| compound | system | functional | remark | result |
|---|---|---|---|---|
| amorphous In-Ga-Zn oxide (In:Ga:Zn = 2:3:1) | O atom (bonded to 1 In, 1 Ga and 1 Zn; 3.67 Å from the defect) at an O vacancy (charge +2; the missing O was bonded to 1 In and 2 Ga; nearest metals In at 1.9 Å, Ga at 2.5 Å, Ga at 2.6 Å, Ga at 3.0 Å and Ga at 3.3 Å) | LAK on r2SCAN geometries | such values missed their lab check; a learned potential made the glass | oxygen-17 quadrupolar coupling C_Q 4.57 MHz |
| unfunctionalized RuAl(110) | ordered monolayer of the amine C8H19N (R-NH2 → RNH2*, R = octyl), areal density 3.19 nm⁻², 2-molecule supercell | optB88-vdW on rev-vdW-DF2 geometries | not checked against measurements; r2SCAN+rVV10's magnetism here may be an artefact; noisy by about 0.05 eV | bare-substrate work function 4.92 eV |
| Si-site Ta at the Σ11 symmetric tilt grain boundary with (113) boundary plane and [1-10] tilt axis in fluorite NiSi2 | area per solute atom of 0.72 nm² | PBEsol | not checked against measurements; the cut leaves faces that lie above the crystal's plain ones | Rice-Wang change in cleavage work per impurity atom (negative when embrittling), impurity left in place on cleavage 2.29 eV |
| single V atom adsorbed on monolayer 1T-HfS2 | - | PBEsol | the same calculation in r2SCAN+rVV10 missed its lab check on metal adatoms | Eb of the adatom relative to the free atom (negative = bound) -4.478 eV |
| initially bare TiN(100), with N replaced by O at 1.4 per nm² | recoil ejection of Ti from the surface, 0 K, 0.71 nm² cell, one trajectory: Ti kicked outward along the normal with 8.854 eV, 4 Ti-N and 1 Ti-O bonds to the surface, 0.20 Å below the topmost atom | r2SCAN molecular dynamics | - | Ti height change z(9.01 fs) − z(0) 0.53 angstrom; Ti height change z(18.96 fs) − z(0) 1.06 angstrom; Ti height change z(28.37 fs) − z(0) 1.50 angstrom; Ti height change z(42.15 fs) − z(0) 2.03 angstrom; Ti height change z(58.84 fs) − z(0) 2.52 angstrom; Ti height change z(81.29 fs) − z(0) 3.04 angstrom |
| gaseous ReCl4 | name: rhenium tetrachloride | G0W0@ωB97X-D3(BJ)//ωB97X-D3(BJ) | not checked against measurements | vertical ionization energy from occupied level 13 (counted from the HOMO, degenerate levels as one) 14.5 eV; vertical ionization energy from occupied level 14 (counted from the HOMO, degenerate levels as one) 14.6 eV; vertical ionization energy from occupied level 15 (counted from the HOMO, degenerate levels as one) 14.8 eV; vertical ionization energy from occupied level 16 (counted from the HOMO, degenerate levels as one) 15.2 eV; vertical ionization energy from occupied level 17 (counted from the HOMO, degenerate levels as one) 25.3 eV; vertical ionization energy from occupied level 18 (counted from the HOMO, degenerate levels as one) 25.8 eV |
| GaN | O–Li complex (O_N–Li_Ga), total magnetic moment 2 μB for q = +1 and 1 μB for q = 0 | DD-r2SCAN | such values missed their lab check | effective phonon frequency ħΩ for charge state +1 in the +1/0 configuration coordinate diagram 35 meV; ΔE_rel at q = 0, initial geometry q = +1 0.73 eV; SHR in charge state 0, from the geometry of charge state +1 15; effective phonon frequency ħΩ for charge state 0 in the +1/0 configuration coordinate diagram 44 meV |
| aqueous cleavage of the Si-Si bond of SiF3-SiH2CH3 (a cluster model of carbon-doped silicon) by F⁻ | extra explicit waters: 3, etchant: 1 M, mechanism: associative | r2SCAN-D4/SMD//B3LYP-D4 | this method missed its lab check | largest free energy barrier at 25 °C measured from the reactants or any preceding minimum 84.9 kJ mol⁻¹; per-bond log10 TST rate (rate in s⁻¹) for 1 M etchant at T = 25 °C -2.1 |